Computed values

Q: What does r²SCAN give for vacancy-mediated migration of Os in dimolybdenum carbide [Pbcn] (Mo-site substitution plus Mo vacancy, a < c < b cell convention)?
A: The Bader charge of Os (at the transition state) is -0.08 e, the magnetic moment of Os (at the transition state) is 0 μB, the relaxation volume (at the transition state) is -4.1 Å³, the shortest Os-C distance (at the transition state) is 2.05 Å and the shortest Os-Mo distance (at the transition state) is 2.57 Å.

Task: estimate the r²SCAN result for vacancy-mediated migration of Os in nickel monoaluminide [Pm$\bar{3}$m] (substituting for Ni, as a complex with a vacant Ni site).
Answer: Bader charge of Os (in the lowest state) -3.78 e, magnetic moment of Os (in the lowest state) 0 μB, relaxation volume (in the lowest state) 1.5 Å³, shortest Os-Al distance (in the lowest state) 2.52 Å and shortest Os-Ni distance (in the lowest state) 2.86 Å